We ran DFT-HSE06 on the Sn$_{\mathrm{Ga}}$–V$_{\mathrm{Ga}}$ complex in hexagonal gallium nitride (charge +1, spin 3/2, about Cs symmetry, nucleus: Ga with 4 N at 1.93 to 1.94 Å, 1.94 Å from the atom with the most spin, mean of 2 alike) (remark: the ground state is unsure) and found that its ⁶⁹Ga quadrupole coupling constant is 9.85 MHz, its quadrupole asymmetry parameter is 0.19, its atomic spin population (Voronoi partitioning) is -0.001 electrons, its l = 0 projected spin population in the atom's PAW sphere is -0.006 electrons, its p-projected spin magnetization within the atom's PAW sphere is -0.010 electrons and its d-projected spin magnetization within the atom's PAW sphere is 0.010 electrons.